DFT results

According to DFT-HSE06, NiPt4Fe5 in No. 47 (under biaxial strain of +3.6% in the (001) plane, other dimensions fixed) has a density of states within about 0.2 eV of the Fermi energy of 0.394 states/eV per atom, an electron spin polarization in an energy window around E_F of -50.70 % and a maximum local spin moment of 3.529 μB.
According to DFT (LDA), NiS2 in R-3m has a density of states within about 0.2 eV of the Fermi energy of 0.535 states/eV per atom and a mean magnitude of the group velocity on the Fermi surface of 3.709 10⁵ m/s.
At the DFT (LDA) level, Co2Ru3 in No. 139 (+1.2% strain applied along the [001] axis) shows a density of states within about 0.2 eV of the Fermi energy of 1.273 states/eV per atom, an electron spin polarization in an energy window around E_F of -8.18 %, a maximum local spin moment of 0.971 μB, a MCA energy (positive for easy-axis anisotropy) of -0.016 meV atom⁻¹, a magnetocrystalline anisotropy energy density (positive for an easy axis) of -0.208 MJ/m³ and a m_L (most magnetic element) of 0.042 μB.
At the DFT-r2SCAN level, AlRu5W2 in No. 38 (constrained to the W2Ru5Co lattice) shows a density of states within about 0.2 eV of the Fermi energy of 0.777 states/eV per atom, a G_H of 107.3 GPa, a Young's modulus (Voigt–Reuss–Hill average) of 292.0 GPa, a Voigt-Reuss-Hill Poisson ratio ν_VRH of 0.361, a polycrystalline longitudinal elastic wave velocity v_l of 5.998 km s⁻¹ and a transverse wave speed c_T in a polycrystalline solid of 2.798 km s⁻¹.
According to WC, Pb2Te5 in C2/m (on the lattice of Sn2Te5) (remark: doubtful: it relaxed to a cell whose proportions differ from the given one's by over 8%) has a density of states within about 0.2 eV of the Fermi energy of 0.386 states/eV per atom.
According to vdW-DF, Ag3Ca4Ge in No. 166 has a density of states within about 0.2 eV of the Fermi energy of 0.434 states/eV per atom.
At the DFT-r2SCAN level, GaNi4Zr2Sb in No. 164 (+2% strain applied along the [1-100] axis) shows a density of states within about 0.2 eV of the Fermi energy of 0.515 states/eV per atom, a strain energy of 3.596 meV atom⁻¹ and a σ (uniaxial, tension positive) of 3.747 GPa.
According to vdW-DF2, Hf2V3Rh in R-3m (+1% biaxial strain in the (0001) plane) has a density of states within about 0.2 eV of the Fermi energy of 0.743 states/eV per atom.
At the N12 level, CmPt2 in No. 227 (at a pressure of 12 GPa) shows a density of states within about 0.2 eV of the Fermi energy of 0.531 states/eV per atom, an electron spin polarization in an energy window around E_F of -26.42 % and a maximum local spin moment of 6.627 μB.
According to DFT-r2SCAN, In5Ag in No. 65 (+0.8% (100) biaxial strain) has a density of states within about 0.2 eV of the Fermi energy of 0.411 states/eV per atom, a strain energy of 0.707 meV atom⁻¹ and an average in-plane stress (tensile positive) of 0.534 GPa.
According to DFT-PBEsol, Al4Ni5Mo in No. 123 (+0.5% (001) biaxial strain) has a density of states within about 0.2 eV of the Fermi energy of 0.612 states/eV per atom, a strain energy of 0.147 meV atom⁻¹ and an average in-plane stress (tensile positive) of 0.706 GPa.
At the LAK level, Mg6BiSbN in F-43m (+3% biaxial strain in the (001) plane) shows a density of states within about 0.2 eV of the Fermi energy of 0.335 states/eV per atom.